First-principles data

Crystal  Space group  Method  Shear modulus [GPa]  Young's modulus [GPa]  Poisson ratio  Density [g/cm³]  Hydrostatic bulk modulus [GPa]  Universal anisotropy index
cubic MnAg6GeS8  F-43m  r²SCAN  12.9  36.2  0.40  4.86  61.3  0.32